Computed values

amorphous InGaZnO4 with a low mass density of 4.75 g cm⁻³, O atom (bonded to 1 In, 1 Ga and 1 Zn; 2.68 Å from the defect) at interstitial H (charge -1; as a hydroxyl; nearest metals Ga at 2.4 Å, Zn at 2.6 Å, In at 2.6 Å, Ga at 3.0 Å and Ga at 3.1 Å) by HSE06 on r²SCAN geometries (remark: such values missed their lab check; a learned potential made the glass; metals trap two of the electrons, and in HSE06 such forms are almost never as stable as charge +1; includes a lasting rearrangement of the glass) -> quadrupole coupling C_Q of ¹⁷O 5.26 MHz